Formula & Symmetry & Case & Theory & Result \\
\hline
intermetallic CrCoAl$_5$ & P4/mmm & neutral Cr antisite on the Co site, 28-atom cell & MVS & density of states within about 0.4 eV of the Fermi energy 0.398 states/eV per atom; spin polarization around the Fermi energy -4.36 %; total magnetization of the cell 15.35 μB; maximum site-projected spin moment 3.391 μB \\
intermetallic Ti$_2$Pt$_9$Pd & P4/mmm & substitutional Ni impurity at the Pt site (site 2 of 4), 1 in 18 & HSE06 & density of states within about 0.4 eV of the Fermi energy 0.543 states/eV per atom \\